tetragonal Bi₂Mn₂Ba (I4/mmm, no. 139), at a pressure of 0.5 GPa by hybrid DFT (HSE06) => calculated band-gap energy 0.71 eV
tetragonal MnNaCsTe₂ (I-4m2, no. 119) by r²SCAN+rVV10 => total magnetic moment per atom 1.00 μ_B/atom
trigonal Al₂Co₂Ge (P-3m1, no. 164) by DFT (PBEsol) => volume per atom 13.2 Å³/atom
Heusler YAu2In (Fm-3m) by hybrid DFT (HSE06) (remark: without LO-TO splitting) => highest-frequency Γ mode without LO–TO splitting 152 cm^-1
cubic ZnAgPdHf (F-43m, no. 216) by DFT (r2SCAN) => density 11.42 g/cm^3, mean nearest-neighbor separation 2.786 Å, a-axis lattice constant 6.435 Å, average nearest-neighbor distance at the 8-coordinate Zn site 2.786 Å
LiLuC2O6 (R-3), +2.4% uniaxial strain along [0001] by HSE06+BSE (remark: doubtful) => Eb^exc of the direct-exciton ground state 2.615 eV, photon energy of the first optically allowed exciton resonance 5.373 eV, BSE refractive index at 589 nm 1.810
HfZrB4 (Immm) by r²SCAN+D3(BJ)-ATM+SOC => mean density of states in a window of roughly ±0.2 eV centred on EF 0.098 states/eV per atom
rhombohedral BaB₂PbO₆ (R-3, no. 148), +3% equibiaxial strain in (10-10) by DFT (r2SCAN) (remark: without LO-TO splitting) => highest-frequency Γ mode without LO–TO splitting 1201 cm^-1